Computed values

DFT-PBEsol predicts that a neutral Te vacancy in SnSb2S2Te2 (R-3m) (28-atom cell) has an electronic density of states near the Fermi level (within about 0.4 eV) of 0.413 states/eV per atom.